First-principles data

Li2Be2CSe in P4mm / PBE+D3(BJ) / electron effective mass: 0.71 m_e